DFT results

We ran r²SCAN+rVV10 on a surface O atom (bonded to Ta; accepting an H bond from N; 0.4 Å below the adsorbate-free surface's top heavy atom) beside reacted SiMe3(NMe2) (turned into C5H16NSi (with H from the slab, with no bond to the surface)) on amorphous Ta2O5 with 4.7 OH per nm² (coverage 0.79 per nm²) (remark: one small patch, and a learned potential made the glass; the surface is metastable, as it has a lower form; other products may be lower) and found that its O-Ta bond distance is 1.77 Å and its accepted H-bond length (H···acceptor, N donor) is 1.53 Å.